Sc$_{3}$AgRh$_{2}$Ge$_{3}$ (space group Amm2, #38); HSE06 hybrid DFT; theoretical E$_{gap}$: 0.00 eV
Hf2Ti3VN6 (space group Pm), B substituting for N (next to 2 Hf, 2 Ti and 2 V), 1 in 12; r2SCAN meta-GGA; N(E) within ~0.4 eV of E$_{F}$: 0.386 states/eV per atom; spin polarization around the Fermi energy: 7.09 %; total magnetization of the cell: 2.655 μB; max. atomic spin moment m$_{s}$: 1.229 μB